First-principles data

[DFT-r2SCAN] scheelite-type NaO4I(001) slab, t_film = 11.7 Å: conduction band minimum below the vacuum level = 5.87 eV
[RPBE] rutile VO2 (P42/mnm), (001) surface, 4.3 Å film: density of electronic states g(E) within roughly 0.2 eV on either side of the Fermi level = 0.349 states/eV per atom, spin polarisation in the vicinity of the Fermi level = 94.77 %, maximum spin magnetic moment on a single atom = 0.881 Bohr magnetons
[PBE+D3(BJ)] beta-AuSe, point defect Sb_Se, 1/18 substitution: density of electronic states g(E) within roughly 0.4 eV on either side of the Fermi level = 0.241 states/eV per atom
[DFT (LDA)] HfPdSi, thin (001)-oriented layer, ≈11-Å-thick layer: E_vac − EF = 3.82 eV
[rev-vdW-DF2] 2H-WSSe (P6_3mc, hexagonal), nanosheet, 2-layer-thick film (remark: doubtful): conduction band minimum below the vacuum level = 4.87 eV
[optB88-vdW] Sc6GaAlC2 (P4/mmm, tetragonal), neutral point defect Ga_i, periodic cell with 30 atoms: density of electronic states g(E) within roughly 0.4 eV on either side of the Fermi level = 0.337 states/eV per atom
[DFT-r2SCAN] TaNiSi2(100) slab (Pmn2_1, orthorhombic), t_film = 8.2 Å: density of electronic states g(E) within roughly 0.2 eV on either side of the Fermi level = 0.392 states/eV per atom
[SevenNet-0 (machine-learned potential)] MgCdZn6O8 (Pm): polycrystalline shear wave velocity = 2.612 km/s, Debye temperature from elastic constants = 373.6 K
[DFT-r2SCAN] alpha-KHF2(100) slab, t_film = 8.4 Å: E_vac − E_VBM = 8.59 eV
[DFT-PBEsol] Sr2ZrTiO6 (I4/m): calculated Eg^dir = 2.716 eV
[PBE+D3(BJ)] CdSeO3 (Pnma, orthorhombic), point defect Sb_Se, x_Sb = 25%: net spin magnetic moment per cell = 1 Bohr magnetons, maximum spin magnetic moment on a single atom = 0.415 Bohr magnetons
[revPBE] CoAgCu3 (Imm2), (010) surface, 7.2 Å film: E_vac − EF = 4.08 eV